DFT results

near-interface V_O, SiO₂ on the polar faces of GaN, 4.8 Å into the amorphous SiO2 from interface 2, the N face, (000-1), of GaN against SiO2, at a site bonded to 2 Si; HISS (remark: one site in one model; a metastable level in HSE06; a nearby site is lower; a lower state of another sort isn't counted; the same calculation in HSE06 missed its lab check); +2/+1 trap level above the GaN valence band edge: 1.84 eV